With GGA-PBEsol, we obtain for cobalt metal in Fm3̄m ([111] tensile deformation with full transverse and shear relaxation) (remark: past the first instability in PBEsol) a lateral strain in the [11̄0] direction at 12.5% elongation of -1.9 %, a lateral strain in the [11̄0] direction at 15% elongation of -2.1 %, a lateral strain in the [11̄0] direction at 17.5% elongation of -2.4 %, a lateral strain in the [11̄0] direction at 20% elongation of -2.6 %, a lateral strain in the [11̄0] direction at 22.5% elongation of -2.8 % and a lateral strain in the [11̄0] direction at 25% elongation of -2.9 %.
With r²SCAN, we obtain for SiO2 in P41212 (α-cristobalite structure, in tension along [110], other stresses relaxed) (remark: the structure may change to another form before the highest stress; past the first instability in r2SCAN) a transverse strain perpendicular to the loading direction and to [001] at 22.5% tensile strain of -1.1 %, a transverse strain perpendicular to the loading direction and to [001] at 25% tensile strain of -2.0 %, a transverse strain perpendicular to the loading direction and to [001] at 27.5% tensile strain of -2.8 %, a transverse strain perpendicular to the loading direction and to [001] at 30% tensile strain of -3.5 %, a transverse strain perpendicular to the loading direction and to [001] at 32.5% tensile strain of -4.2 % and a transverse strain perpendicular to the loading direction and to [001] at 35% tensile strain of -4.8 %.